Simulation summary

Crystal & Space group & Case & Theory & Remark & Result \\
\hline
Al$_4$InAs$_3$Sb$_2$ & No. 44 & (010) slab, slab thickness = 6.3 Å & HSE12s & - & calculated electronic band gap 0.5 eV \\
SnZnCuAgTe$_4$ & No. 82 & Bi$_{Sn}$, 1/4 substitution & HSE06 hybrid DFT & - & calculated E$_{LUMO}$ − E$_{HOMO}$ 0.000 eV \\
Pb2CdSnSe4 & R3m & (11-20) surface, 10.5 Å film & HSE06 hybrid DFT & - & IP 5.0 eV \\
Zn$_2$Ni$_3$Ti & No. 164 & (10$\bar{1}$0) slab, slab thickness = 7.1 Å & r2SCAN meta-GGA & - & surface energy per unit area 2.1 J m⁻² \\
PbSnPd$_4$Sc$_4$ & No. 83 & - & MS0 & - & formation energy per atom -0.9 eV/atom \\
WMn$_2$Ba$_3$O$_9$ & No. 164 & V$_{Mn}$ (q = 0), vs. pure elements, 30 atoms/cell & BEEF-vdW & doubtful: it includes the strain energy of another functional's geometry & defect formation enthalpy ΔH$_f$ 3.5 eV \\
Cu$_3$Fe$_4$DyO$_{12}$ & No. 204 & - & HSE06 hybrid DFT & - & maximum atom-resolved spin moment 4.921 μB \\
Sn$_2$GeC & No. 115 & - & DFT (PBEsol) & - & V/N 22 Å³ per atom \\
Ir$_2$LaGe$_2$ & No. 129 & V$_{Ge}$ (q = 0) (5-fold site), 30 atoms per supercell & DFT (PBEsol) & - & average DOS within approximately ±0.4 eV of the Fermi level 0.566 states/eV per atom \\
ZnCd$_5$S$_3$Se$_3$ & No. 156 & S$_{Se}$ (q = 0) (site 3 of 3), 36 atoms per supercell & r2SCAN meta-GGA & - & average nearest-neighbor outward relaxation at the defect site -0.086 Å; greatest distance moved by any host atom 0.097 Å \\
CdHgMg2SSe3 & Cm & - & HSE06 hybrid DFT & - & calculated electronic band gap 1.6 eV \\
HgSr$_2$Ge & No. 225 & (110) slab, slab thickness = 13.6 Å & r2SCAN meta-GGA & - & surface energy per unit area 0.6 J m⁻² \\
GaMn$_8$Zr$_3$ & No. 156 & - & HSE06 hybrid DFT & doubtful: the cells may be in different spin or electronic states, so their differences needn't come from the stated change & maximum atom-resolved spin moment 3.273 μB \\
CdAg$_2$SiSSe$_3$ & No. 8 & (010) slab, slab thickness = 8.2 Å & r2SCAN+D3(BJ)-ATM & - & CBM depth below vacuum 4.3 eV \\
In4NAs3 & P-4m2 & neutral In vacancy (next to 2 N), 32-atom cell & r2SCAN+rVV10 & doubtful: the moment doesn't fit the electron count, so bands are partly filled on this k-mesh & net μ$_{spin}$ per cell 1.766 μB; maximum atom-resolved spin moment 0.786 μB \\
chalcopyrite-type zinc tin phosphide & - & Cu$_{Sn}$, 1/8 substitution & SevenNet-0+D3(BJ) (machine-learned potential) & - & substitution energy E$_{sub}$ 2.1 eV \\